{"formula": "Co₃CuAl₃", "sg": "R3m", "case": "ε_[0001] = -1.5%, uniaxial", "xc": "HSE06", "net magnetic moment μ [Bohr magnetons per atom]": 0.72}
{"formula": "U2NiZnSn2", "sg": "P-6m2", "case": "+3% biaxial strain in the (0001) plane, other dimensions held", "xc": "HSE06", "net magnetic moment μ [Bohr magnetons per atom]": 1.14}
{"formula": "Pd5Ni", "sg": "C2/m", "xc": "HSE06", "remark": "doubtful: the cell isn't fully relaxed", "net magnetic moment μ [Bohr magnetons per atom]": 0.47}
{"formula": "fluorite-type americium dioxide", "xc": "PBEsol+SOC", "net magnetic moment μ [Bohr magnetons per atom]": 1.55}
{"formula": "Cu₅Co₇", "sg": "P3m1", "xc": "LDA", "net magnetic moment μ [Bohr magnetons per atom]": 0.88}
{"formula": "vanadium dioxide (VO₂)", "sg": "C2/m", "xc": "PBEsol", "net magnetic moment μ [Bohr magnetons per atom]": 0.33}
{"formula": "GdS2", "sg": "P21/c", "xc": "r²SCANh", "net magnetic moment μ [Bohr magnetons per atom]": 2.33}
{"formula": "CrPd6Zn", "sg": "P4/mmm", "case": "spins up-up-down", "xc": "AM05", "net magnetic moment μ [Bohr magnetons per atom]": 0.08}
{"formula": "Sr₂Mn₄PbSi₃", "sg": "Amm2", "case": "in the Sr₂Mn₄Si₃Ge lattice", "xc": "HSEsol", "net magnetic moment μ [Bohr magnetons per atom]": 1.33}
{"formula": "Ru₄Ir₃RhCo₂", "sg": "C2", "xc": "PBEsol", "net magnetic moment μ [Bohr magnetons per atom]": 0.10}
{"formula": "Ni₂Cu₃Pt₃Al₂", "sg": "Pm", "xc": "LDA", "net magnetic moment μ [Bohr magnetons per atom]": 0.06}
{"formula": "RuCoCuAl", "sg": "P4mm", "case": "applied [001]–[110] shear of +2.25%", "xc": "r²SCAN", "net magnetic moment μ [Bohr magnetons per atom]": 0.54}
{"formula": "Sr2MnZnO2SeS", "sg": "P3m1", "xc": "vdW-DF-cx", "net magnetic moment μ [Bohr magnetons per atom]": 0.62}
{"formula": "Co4Ni3Cu", "sg": "P2/m", "xc": "PBEsol", "net magnetic moment μ [Bohr magnetons per atom]": 1.05}
{"formula": "copper metasilicate (CuSiO₃)", "sg": "Pmma", "case": "-1.6% isotropic strain within the (001) plane", "xc": "rev-vdW-DF2", "remark": "not the ground state", "net magnetic moment μ [Bohr magnetons per atom]": 0.20}
{"formula": "InCrBF6", "sg": "P1", "case": "spins 120° spiral", "xc": "HSE06", "net magnetic moment μ [Bohr magnetons per atom]": 0.00}
{"formula": "FeIr2Zn", "sg": "P4/mmm", "xc": "PBEsol", "remark": "not the ground state", "net magnetic moment μ [Bohr magnetons per atom]": 0.41}
{"formula": "Co₄NiAl₃", "sg": "P4mm", "case": "applied [001]–[100] shear of +2.25%", "xc": "PBEsol", "net magnetic moment μ [Bohr magnetons per atom]": 0.60}
{"formula": "ordered FeGa₀.₂Al₀.₈", "sg": "P4/mmm", "xc": "LDA", "net magnetic moment μ [Bohr magnetons per atom]": 0.32}
{"formula": "Fe₂Pd₂Ni₃", "sg": "C2/m", "xc": "r²SCAN", "net magnetic moment μ [Bohr magnetons per atom]": 1.28}
{"formula": "RbFeI₃", "sg": "P6₃/mmc", "case": "magnetic moments in a 90° spiral", "xc": "LDA", "net magnetic moment μ [Bohr magnetons per atom]": 0.00}
{"formula": "MnMoO4", "sg": "C2/c", "xc": "SCAN+rVV10", "remark": "not the ground state", "net magnetic moment μ [Bohr magnetons per atom]": 0.83}
{"formula": "C4H16Cl4FeN2", "sg": "P21/c", "xc": "TM", "net magnetic moment μ [Bohr magnetons per atom]": 0.15}
{"formula": "LaIrSbO₆", "sg": "P312", "xc": "LDA", "net magnetic moment μ [Bohr magnetons per atom]": 0.09}
{"formula": "Cr2TiZr2N5", "sg": "R3m", "xc": "PBEsol", "net magnetic moment μ [Bohr magnetons per atom]": 0.39}
{"formula": "Ti3Sn", "sg": "Pm-3m", "case": "on the lattice of Sc3Sn", "xc": "LDA (VWN)", "net magnetic moment μ [Bohr magnetons per atom]": 0.00}
{"formula": "vanadium monoselenide (VSe)", "sg": "P6₃/mmc", "case": "+1.2% isotropic strain within the (101̄0) plane", "xc": "v2-sregTM", "remark": "not the ground state", "net magnetic moment μ [Bohr magnetons per atom]": 1.45}
{"formula": "Co₄Ni₅Pt", "sg": "Amm2", "xc": "PBEsol", "net magnetic moment μ [Bohr magnetons per atom]": 1.03}
{"formula": "DyCuOSe", "sg": "P4/nmm", "xc": "HSE06", "net magnetic moment μ [Bohr magnetons per atom]": 1.25}
{"formula": "MnPtPd₂", "sg": "P4/mmm", "case": "in the MnPtNi₂ lattice", "xc": "PBEsol", "net magnetic moment μ [Bohr magnetons per atom]": 0.97}
{"formula": "Mn2NiPdAl4", "sg": "Pmmm", "case": "+4.5% biaxial strain in the (001) plane, other dimensions held", "xc": "PBEsol", "net magnetic moment μ [Bohr magnetons per atom]": 0.57}
{"formula": "FeCo₂InN", "sg": "P4/mmm", "xc": "HSE06", "net magnetic moment μ [Bohr magnetons per atom]": 0.88}